Simulation summary

r2SCAN with HSE06 band edges gives Te_Sb in Sr2Sb2O2Se3 (space group C2/m) (under the most favorable growth conditions for the defect) (remark: further charges may be stable; By its imaginary polar vibration the perfect crystal would distort at 0 K, and these numbers are for the undistorted form) an energy of formation for net charge +1 with the electron chemical potential at the VBM of 0.52 eV, an energy of formation for net charge 0 with the electron chemical potential at the VBM of 1.04 eV and an energy of formation for net charge -1 with the electron chemical potential at the VBM of 1.44 eV.
HSE06 predicts that Dy on Cd's site in Cu2CdGeTe3S (space group Cm) (remark: 4f levels left out) has a donor level (+1/0) above Ev of 0.74 eV and a donor level (+1/0) below Ec of 0.02 eV.
r2SCAN with HSE06 band edges gives interstitial H in BeZnSn2As4 (space group I-4) a zero-phonon line (ZPL) for electron capture at q = 0 of 0.72 eV, a relaxation energy E_rel (electron capture, initial charge 0) of 0.31 eV, a mean energy of the phonons coupled to electron capture by a center of charge 0 of 86 meV, a configuration-coordinate crossing-point barrier for electron capture by the 0 charge state of 0.13 eV, a luminescence peak if a centre of charge 0 captures an electron radiatively of 0.41 eV and a free-to-bound emission linewidth at 300 K (electron capture in charge state 0) of 0.40 eV.
r2SCAN+rVV10 gives the (10-1) surface plane of Ba5CaTe6 (space group C2/m) (top layer Te, then Ba5CaTe4, from the bulk band edges) an ionization potential (IP) of 4.56 eV.
r2SCAN with HSE06 band edges predicts that As_Se in ScSe2 (space group C2/m) (4i site at (0.46, 0, 0.79)) has a number of unpaired spins in charge state +1 of 0.00, a number of unpaired spins in charge state 0 of 1 and a number of unpaired spins in charge state -1 of 0.00.
r2SCAN predicts that the (110) surface plane of Sr2MgRhO6 (space group I4/m) (top layer Sr2O2, then O, from the bulk band edges) has an electron affinity of 4.21 eV.
r2SCAN gives the (100) surface plane of NiPtSb4 (space group P2/m) (top layer half a layer of Pt, then Sb) a mean of the two principal surface stresses (tension positive) of 1.0 N/m.
r2SCAN+rVV10 with HSE06 band edges predicts that Sb_Te in tin telluride (SnTe) (space group Pnma) has an acceptor level (0/-1) above Ev of 0.00 eV and an acceptor level (0/-1) below Ec of 0.46 eV.
HSE06 gives Cl_O in Ba2SrO3 (space group Immm) (Wyckoff 4j, x = 0.5, y = 0, z = 0.15) (remark: further charges may be stable) a donor level (+1/0) above Ev of 3.54 eV and a donor level (+1/0) below Ec of 0.00 eV.
HSE06 gives the (110) surface of Ag2FeGeSe4 (space group Pmn21) (ending in Fe over Se, from the bulk band edges) an ionization potential (IP) of 5.78 eV.
HSE06 gives the (20-1) surface plane of Ag2Al2Se3S (space group C2) (top layer Se, then Al, from the bulk band edges) an ionization potential (IP) of 6.57 eV.
r2SCAN gives the (11-20) surface plane of SrPdTeO6 (space group P312) (top layer 2 O, then O, from the bulk band edges) an ionization potential (IP) of 7.35 eV.